Simulation summary

When rhombohedral NaZr4Te8 (R-3m) is calculated with r2SCAN, the density is 5.35 g/cm³, the energy above competing phases is -1 meV/atom, the cohesive energy is 4.32 eV/atom and the states at Fermi level is 0.40 per eV per atom.
We ran r2SCAN on tetragonal zinc orthotitanate and found that its density is 5.34 g/cm³, its energy above competing phases is 13 meV/atom and its cohesive energy is 5.07 eV/atom. As measured, Zn2TiO4 (spinel, Fd-3m) has a density of 5.32 g/cm³ (X-ray density).